First-principles data

When neutral V_Y (next to 3 In, 3 Sn and 2 Y) in Sn3In3Y10 (space group #189) (32-atom cell, from the pure elements) is calculated with PET-OMat-S (machine-learned potential), the E_form is 2.36 eV.

We ran PBEsol on a neutral Cu vacancy in TaNi4Cu (space group F-43m) (24-atom cell, from the pure elements) and found that its E_form is 1.99 eV.

We ran optB88-vdW on neutral V_Ba in Ga4Pd3Ba (space group #123) (32-atom cell, from the pure elements) (remark: doubtful: it includes the strain energy of another functional's geometry) and found that its E_form is 3.79 eV.

When neutral V_Hf in Zr2Hf6N (space group #225) (36-atom cell, from the pure elements) is calculated with r2SCAN (remark: doubtful), the E_form is 2.70 eV.